{"formula": "W substituting for Ir at the Σ3 (111)[1-10] symmetric tilt grain boundary in IrAl with the CsCl structure", "case": "Γ = 1/0.62 atoms/nm²", "xc": "r2SCAN", "remark": "not checked against measurements; the fracture surfaces are metastable", "surface segregation energy from a substitutional site in bulk IrAl, solute left at its as-cleaved site (negative if bound) [eV]": 0.64}